crystal & case & functional & result \\
\hline
H adatom on Ru(0001) precovered with 9.8 NH per nm² & slab area 1.02 × 10⁻¹⁴ cm² per cell & rev-vdW-DF2 & net Bader charge of the adsorbate -0.20 e; Δφ on adsorption -0.03 eV; highest unscaled harmonic adsorbate frequency ω$_{max}$ 1248 cm-1 \\
atomic H adsorbed on Mo(321) & - & rev-vdW-DF2 & net Bader charge of the adsorbate -0.46 e; work function change upon adsorption at one adsorbate per 1.11 nm² 0.10 eV; highest unscaled harmonic adsorbate frequency ω$_{max}$ 1263 cm-1 \\